{"compound": "CaCu2F6", "space_group": "I4/mmm", "method": "r²SCAN+U", "calculated least direct gap [eV]": 2.58}
{"compound": "CaEu4F10", "space_group": "Immm", "method": "HSE06", "calculated least direct gap [eV]": 2.54}
{"compound": "Ca2CrHfO6", "space_group": "P21/c", "method": "HSE06", "calculated least direct gap [eV]": 2.55, "calculated band gap with spin-orbit coupling [eV]": 2.28}
{"compound": "F6Rb2Th", "space_group": "P-62m", "method": "HSE06", "calculated least direct gap [eV]": 8.79, "calculated band gap with spin-orbit coupling [eV]": 8.62, "calculated least direct gap with spin-orbit coupling [eV]": 8.73}
{"compound": "C2H6N8O5", "space_group": "P-1", "method": "r²SCAN+rVV10", "calculated least direct gap [eV]": 3.82}
{"compound": "fairfieldite (Ca2Mn(PO4)2·2H2O)", "method": "HSE06", "calculated least direct gap [eV]": 5.84}
{"compound": "AgAlSnS4", "space_group": "I-4", "method": "r²SCAN", "calculated least direct gap [eV]": 2.20, "calculated band gap with spin-orbit coupling [eV]": 2.02}
{"compound": "Ge3S6U", "space_group": "P21/m", "method": "r²SCAN+rVV10", "calculated least direct gap [eV]": 0.39}
{"compound": "BaSe2Zn", "space_group": "Pnma", "method": "HSE06", "calculated least direct gap [eV]": 2.77, "calculated band gap with spin-orbit coupling [eV]": 2.68}
{"compound": "Na2LiBe2F7", "space_group": "P-421m", "method": "GW (G₀W₀@r²SCAN)", "calculated least direct gap [eV]": 13.03, "quasiparticle weight at valence top": 0.84, "quasiparticle weight at conduction bottom": 0.91}
{"compound": "BaLaON", "space_group": "Pmc21", "method": "HSE06", "calculated least direct gap [eV]": 2.37, "calculated band gap with spin-orbit coupling [eV]": 2.11}
{"compound": "Ag4F7Rh", "space_group": "F-43m", "method": "GW (G₀W₀@r²SCAN)", "calculated least direct gap [eV]": 2.59, "quasiparticle weight at valence top": 0.69, "quasiparticle weight at conduction bottom": 0.78, "calculated band gap with spin-orbit coupling [eV]": 2.43, "calculated least direct gap with spin-orbit coupling [eV]": 2.50}
{"compound": "C10H24CdCl2N4S2", "space_group": "P-1", "method": "HSE06", "calculated least direct gap [eV]": 5.01, "calculated band gap with spin-orbit coupling [eV]": 5.01}
{"compound": "Na2MnGeF6", "space_group": "R3", "method": "r²SCAN+U", "calculated least direct gap [eV]": 4.20}
{"compound": "Ag2CdGeTe4", "space_group": "I-42m", "method": "HSE06", "calculated least direct gap [eV]": 0.56, "calculated band gap with spin-orbit coupling [eV]": 0.31, "calculated least direct gap with spin-orbit coupling [eV]": 0.31}
{"compound": "SrAl2Si2O8", "space_group": "P21/c", "method": "HSE06", "calculated least direct gap [eV]": 6.70, "calculated band gap with spin-orbit coupling [eV]": 6.70}